DFT results

| Crystal | Space group | System | Theory | Result |
|---|---|---|---|---|
| CN2Sr8Te7 | R-3m, No. 166 | - | r2SCAN+rVV10 | energy of formation -1.8 eV/atom |
| La2O2Te | P-3m1 | - | HSE06 | calculated least direct gap 2.17 eV |
| AuBa2I2 | P-3m1, No. 164 | - | vdW-DF-cx | volume 44 Å³/atom |
| (100) Ni2RhZn2 surface | Cmmm, No. 65 | - | r²SCAN | adsorption energy of whole CH4 in r2SCAN -0.08 eV |
| L12 Nb3Si | - | - | r²SCAN | energy of formation -0.3 eV/atom |
| Ga4Si | F-43m | - | r2SCAN+rVV10 | net moment 0.0 μB/atom |
| NiO2 | Pnnm | (010) surface, no spin | r²SCAN | work function 7.7 eV |
| (001) Cl7InPd surface | C222, No. 21 | - | r2SCAN+rVV10 | surface energy 0.1 J/m2 |